We ran r2SCAN with HSE06 band edges on Li_Hg in orthorhombic Hg1 Mg2 S3 in No. 43 and found that its ZPL of the conduction-band-to-defect transition (initial charge state 0) is 2.09 eV, its lattice relaxation energy for electron capture by the 0 charge state is 0.88 eV, its average vibrational quantum for electron capture by a centre of charge 0 is 30 meV, its lower bound on the electron–phonon coupling strength (Huang–Rhys S) for electron capture at defect charge 0 is 29.4, its classical barrier height Eb for radiationless electron capture at defect charge 0 is 0.41 eV and its luminescence band maximum for radiative capture of an electron by the defect with charge 0 is 1.21 eV. When the (100) surface plane of orthorhombic SBT (SrBi2Ta2O9) in No. 41 (terminated by half a plane of O over SrBi2Ta2O3) is calculated with r2SCAN meta-GGA, the filled surface-state position with respect to the VB maximum is 0.21 eV and the azimuthally averaged tensile surface stress is 0.0 N/m. We ran r2SCAN meta-GGA on the (111) surface plane of cubic In1 Mn1 Pd2 in No. 225 (terminated by Mn over Pd) and found that its work function Φ is 3.67 eV. When the (101) surface plane of tetragonal Ag2 Y1 in No. 139 (terminated by Y over Ag and, on the other side, terminated by Ag over Ag) is calculated with r2SCAN meta-GGA, the γ_avg is 1.39 J m⁻² and the mean surface stress (fxx + fyy)/2 (tension positive) is 1.3 N/m. We ran r2SCAN meta-GGA on the (100) surface plane of beta-Ca3Al2N4 (terminated by half a plane of Ca over CaN) and found that its lowest empty surface level below the bottom of the conduction band is 1.76 eV and its azimuthally averaged tensile surface stress is 2.0 N/m. We ran r2SCAN+U on the (010) surface of Mn2VO3(PO4) in Cm (ending in Mn over O) and found that its azimuthally averaged tensile surface stress is 0.0 N/m. We ran r2SCAN meta-GGA on the (10-1) surface of Zr5TaN6 in C2/m (ending in Zr5TaN6 over Zr5TaN6) and found that its surface energy σ is 1.50 J m⁻². When O_As in hexagonal As1 Ba2 Li2 Sb1 in No. 187 (at the chemical potential limit most favorable to the defect) is calculated with r2SCAN+rVV10 with HSE06 band edges, the formation energy with the Fermi level at midgap is 1.84 eV. When the (101) surface plane of tetragonal B2 C2 Lu1 in No. 127 (terminated by half a plane of Lu over BC) is calculated with r2SCAN meta-GGA, the surface energy σ is 1.92 J m⁻². We ran r2SCAN with HSE06 band edges on Se_Cl in PbFCl-type neodymium oxychloride and found that its unpaired electron number in the q = +3 state is 0.00, its unpaired electron number in the q = +1 state is 0.00, its unpaired electron number in the q = 0 state is 1 and its unpaired electron number in the q = -1 state is 0.00. When the (10-11) surface plane of trigonal Mn2 Sb2 Sr1 in No. 164 (terminated by Mn over Sb) is calculated with r2SCAN+rVV10, the outward relaxation of surface Mn atoms relative to the slab center is -0.61 Å. When the (110) surface plane of cubic N3 O1 Ti4 in No. 221 (terminated by half a plane of Ti2N2 over Ti2ON) is calculated with r2SCAN meta-GGA, the surface energy σ is 2.03 J m⁻².